{"compound": "Mn2Mo", "space_group": "Fmmm, no. 69", "method": "GAM", "remark": "doubtful", "volume per atom [Å3/atom]": 14.9}
{"compound": "PtIr2Cu3", "space_group": "P-6m2", "system": "+1.5% biaxial strain in the (0001) plane", "method": "optB88-vdW", "volume per atom [Å3/atom]": 14.0}